Calculated properties

compound & space group & system & experiment & method & remark & result \\
\hline
monoclinic scandium(III) selenide (Sc₂Se₃) & #12 & - & - & DFT (PBEsol) & - & lowest ω_opt(Γ) (< 0 if imaginary) 92.81 1/cm \\
InGaPSb & R3m & - & - & MACE-MPA-0 (machine-learned potential) & - & average volume per atom 28.2 Å^3/atom \\
tetragonal Ir₂MgAl & #123 & - & - & BLYP & without LO-TO splitting & ω_max(Γ) 350 1/cm \\
diyttrium carbide electride & #166 & -1.6% (0001) biaxial strain & - & PET-OMAD-S (machine-learned potential) & - & E(ε) − E(0) 5.484 meV atom⁻¹; mean in-plane normal stress in the tension-positive convention -2.416 GPa \\
monoclinic ordered Mg₀.₇₅Zn₀.₂₅O & #12 & at a pressure of 4.5 GPa & - & r2SCAN meta-GGA & - & average volume per atom 9.1 Å^3/atom \\
hexagonal FeCo₄Mn & #191 & [0001] axis strained uniaxially by +1.2% & - & DFT (PBEsol) & doubtful & a-axis length 3.898 Å; unit cell dimension c 4.900 Å; volumetric mass density 8.922 g cm⁻³; mean nearest-neighbour (NN) spacing 2.317 Å; shortest Mn nearest-neighbour distance 2.450 Å; maximum first-shell bond length around manganese 2.575 Å \\
rutile tin dioxide & - & [100] axis strained uniaxially by -1.2% & unstrained SnO2 (rutile, P42/mnm): highest zone-centre phonon 776 cm⁻¹ (B2g Raman) & r2SCAN meta-GGA & without LO-TO splitting & ω_max(Γ) 767 1/cm \\
monoclinic Cu₂CdGeSSe₃ & #8 & - & - & HSE06 hybrid DFT & - & computed bandgap 1.08 eV \\